First-principles data

Ca$_2$MgWN$_4$ (space group Pmn2$_1$)
functional: hybrid DFT (HSE06)
unit-cell parameter a: 7.061 Å
b-axis length: 6.399 Å
length of lattice vector c: 5.451 Å
density ρ: 4.643 g/cm^3
avg. NN distance r$_{NN}$: 1.988 Å
shortest interatomic distance: 1.833 Å

Zn$_{15}$In (space group P-6m2), Sn-on-Zn substitution (site 3 of 5), 1/45 substitution
functional: DFT (r2SCAN)
unit-cell parameter a: 5.253 Å
length of lattice vector c: 10.52 Å
mean distance between the dopant and its 12 nearest neighbours: 2.921 Å
volume change per atom: 2.118 %

IrPd$_3$In$_4$ (space group P4/mmm), neutral Pd antisite on the In site (next to 6 In, 4 Ir and 4 Pd), 32-atom cell, chemical potentials of the pure elements
functional: DFT (PBEsol)
E$_f$: 0.47 eV

PdNi$_2$AuIn$_6$ (space group Pm)
functional: DFT (PBEsol)
theoretical band gap: 0.00 eV

CaLaZnIn (space group F-43m), (110) surface, slab thickness = 5.3 Å
functional: DFT (PBEsol)
DOS near E$_F$ (about ±0.2 eV): 0.704 states/eV per atom

TaCo$_4$Al$_3$ (space group I4/mmm), (100) surface, slab thickness = 6.1 Å
functional: DFT (PBEsol)
DOS near E$_F$ (about ±0.2 eV): 0.676 states/eV per atom
maximum local spin moment: 0.000 μ_B

CsK$_2$CoO$_2$ (space group I4/mmm), Rb-on-Cs substitution, 1/5 substitution
functional: mBEEF
cell spin magnetic moment: 10 μ_B
maximum local spin moment: 1.797 μ_B

Y$_2$Ni$_3$ZnGe$_4$ (space group P-4m2), Al-on-Zn substitution, 1/4 substitution
functional: DFT (r2SCAN)
DOS near E$_F$ (about ±0.4 eV): 0.371 states/eV per atom